Simulation summary

[vdW-DF2] rhombohedral intermetallic Mg4Au3Bi (space group R-3m, no. 166), neutral C at an interstitial site (C_i), 32-atom supercell: density of states within about 0.4 eV of the Fermi level = 0.271 states/eV per atom
[PBEsol] tetragonal intermetallic CrIr2Rh(100) slab (space group I-4m2, no. 119), 7.5 Å thick film: surface energy = 3.18 J/m2
[PBEsol] RbCuO2 (space group C2/c), (100) surface, 9.6 Å film: surface energy = 0.50 J/m2
[WC] orthorhombic HfZrO4 (HZO) (space group Pmn21, no. 31): calculated band gap = 3.09 eV
[HSE06] PtZn2Al (space group P63/mmc), neutral Al-on-Zn antisite, 32-atom cell, from the pure elements (remark: doubtful: it includes the strain energy of another functional's geometry): formation energy = -0.56 eV
[BEEF-vdW] ScPd2Cu (space group I4/mmm), (100) surface, 8.0 Å film (remark: doubtful): density of states within about 0.2 eV of the Fermi level = 0.509 states/eV per atom
[r2SCAN] monoclinic GeBiTe3 (space group P21/m, no. 11): density of states within about 0.2 eV of the Fermi level = 0.485 states/eV per atom
[PBEsol] monoclinic BaPdSb2 (barium palladium antimonide) (space group P21/m, no. 11), neutral Ba vacancy (V_Ba), 32-atom host supercell, chemical potentials taken from the elemental phases: formation energy = 3.73 eV
[vdW-DF-C09] Sc5Pt4Ga (space group P4/mmm), (110) surface, 4.6 Å film: calculated band gap = 0.00 eV
[HSEsol] monoclinic Sc3Ni7P4 (scandium nickel phosphide) (space group C2/m, no. 12), neutral Sc vacancy (V_Sc) (16-fold site), 28-atom supercell: density of states within about 0.4 eV of the Fermi level = 0.395 states/eV per atom
[HSE06+D3(BJ)] rhombohedral Sb2Se2Te (space group R-3m, no. 166), S-on-Se substitution (S_Se), 1 in every 14 substituted: calculated widest gap near the Fermi level = 0.770 eV, calculated gap between filled and empty levels = 0.770 eV
[r2SCAN] tetragonal intermetallic Pd5Zn2Al (space group I4/mmm, no. 139): volume = 14.2 Å³/atom